Simulation summary

When Be₄CdS₅ (I4̄m2) is calculated with HSE06 hybrid DFT, the calculated band gap is 3.86 eV.
When Ti8Mo2CuNi (I4/mmm) is calculated with DFT (PBEsol), the D(E) averaged from about 0.4 eV below to about 0.4 eV above E_F is 1.383 states/eV per atom.
When BaS₃Sn₂ (I4/mmm) is calculated with DFT (PBEsol), the formation energy from the elements is -0.98 eV per atom.
We ran rev-vdW-DF2 on GeH₂S (Cm) and found that its lowest zone-center optical phonon frequency (negative if imaginary) is 67.36 cm-1.
We ran PET-OMat-S (machine-learned potential) on Co₂NiRuSi₈ (P4/mmm) (+2% biaxial strain in the (001) plane) and found that its strain energy is 6.475 meV per atom and its average in-plane normal stress (+ tensile, − compressive) is 3.755 GPa.
We ran DFT (PBEsol) on Al₂As₈Ga₃In₃ (R3m) and found that its isotropic shear modulus μ (Hill approximation) is 33.74 GPa, its isotropic Young's modulus in the Voigt–Reuss–Hill (VRH) scheme is 85.93 GPa, its elastic tensor component C11 is 113.1 GPa, its elastic tensor component C12 is 40.51 GPa, its elastic tensor component C13 is 34.01 GPa and its elastic tensor component C33 is 125.9 GPa.
When Zr3Ga (Pm-3n) is calculated with HSE06 hybrid DFT (remark: doubtful: it includes the strain energy of another functional's geometry), the formation energy from the elements is -0.30 eV per atom.
When KBiSe2 (R3m) (at 3 GPa) is calculated with r2SCAN meta-GGA (remark: without LO-TO splitting), the highest phonon wavenumber at q = 0 (without LO–TO splitting) is 172 cm-1.
When HfO₃Sn (R3m) is calculated with r2SCAN meta-GGA, the lowest zone-center optical phonon frequency (negative if imaginary) is 133.2 cm-1, the mean electronic dielectric constant ε_∞ is 5.208, the orientationally averaged refractive index in the long-wavelength limit is 2.282 and the birefringence n_∥ − n_⊥ relative to the optic axis is -0.088.
When CdNa₂SeSiTe₃ (Cm) is calculated with SevenNet-l3i5 (machine-learned potential) (remark: without LO-TO splitting), the highest phonon wavenumber at q = 0 (without LO–TO splitting) is 369 cm-1.
When SnPb2SiO8 (Immm) is calculated with r2SCAN meta-GGA, the formation energy from the elements is -1.54 eV per atom.
We ran r2SCAN meta-GGA on molybdenum diboride (I4₁/amd) (on the lattice of TaB2) and found that its D(E) averaged from about 0.2 eV below to about 0.2 eV above E_F is 0.445 states/eV per atom, its direction-averaged Drude plasma frequency is 6.757 eV, its Drude plasma frequency for light polarized in the basal plane is 7.394 eV, its bare c-axis plasma frequency ω_p,c is 5.257 eV, its mean ρ_0 × λ over crystal directions is 6.966 10⁻¹⁶ Ω m² and its in-plane ρλ product is 5.954 10⁻¹⁶ Ω m².
We ran PBEsol+D3(BJ) on InAl3PSb3 (R3m) and found that its formation energy from the elements is -0.07 eV per atom.
We ran MS-PBEl on CaPd3Au2 (Cmmm) and found that its D(E) averaged from about 0.4 eV below to about 0.4 eV above E_F is 0.591 states/eV per atom.
We ran DFT-LDA on Sr3La3P3TeSe2 (Cm) (remark: doubtful: it includes the strain energy of another functional's geometry) and found that its formation energy from the elements is -1.68 eV per atom.
When As₄Ga₅Sb (I4̄m2) is calculated with PET-MAD-S 1.6 (machine-learned potential), the cell volume per atom is 24.0 Å³ per atom.
When CMo₃ (Immm) is calculated with DFT (PBEsol), the D(E) averaged from about 0.2 eV below to about 0.2 eV above E_F is 0.715 states/eV per atom, the Fermi-surface average of v_F is 4.395 10⁵ m/s, the direction-averaged Drude plasma frequency is 5.867 eV and the mean ρ_0 × λ over crystal directions is 7.469 10⁻¹⁶ Ω m².
When Be₂N₃P (Cmc2₁) is calculated with M06-2X, the calculated direct gap E_g,dir is 9.307 eV.
We ran MACE-MPA-0 (machine-learned potential) on Ba₂CaSe₆Ta (C2/m) (remark: doubtful: it relaxed to a cell whose proportions differ from the given one's by over 8%) and found that its formation energy from the elements is -1.40 eV per atom.
We ran AM05 on AuTiZn (P4mm) and found that its D(E) averaged from about 0.2 eV below to about 0.2 eV above E_F is 0.949 states/eV per atom and its maximum local spin moment is 0.002 Bohr magnetons.
When AgO₂Sr (P4/mmm) is calculated with MACE-MPA-0 (machine-learned potential), the bulk elastic modulus is 82 GPa.
We ran r2SCAN meta-GGA on BMg₂Pt₄Zn₂ (I4/mmm) and found that its cell volume per atom is 14.5 Å³ per atom.
When CoGe₄Ni (R3̄m) (at 2.5 GPa) is calculated with HSE06 hybrid DFT, the cell volume per atom is 14.5 Å³ per atom.
We ran r2SCAN meta-GGA on Al₃AsGa₂P₄ (Imm2) and found that its reciprocal of the direction-averaged inverse hole effective mass is 0.290 m₀.